{"compound": "silicon", "space_group": "No. 227", "system": "ordered substitutional alloy with Bi occupying 1/16 of the Si sites, neutral Si₁₅Bi supercell, space group F4̄3m, (111)[112̄] shear, all other stress components relaxed", "method": "r2SCAN meta-GGA", "separation of the silicon–bismuth neighbours most extended by the load when sheared to 49% strain [Å]": 2.815}